First-principles data

| Compound | Space group | Method | Net moment [μB per atom] |
|---|---|---|---|
| trigonal Ni3Si5B | P3m1 | DFT (PBE) | 0.00 |
| Na2CuTaTe4 | I222 | r2SCAN+rVV10 | 0.00 |